HfEu2N3 (10-12) surface (space group P-3m1) by r2SCAN meta-GGA (remark: on (10−12), N next to Hf, H to Eu, Hf and N, at a higher saddle than the lowest, with the bond at 1.25 Å) -> r²SCAN transition state energy for dissociative chemisorption of NH3 -0.29 eV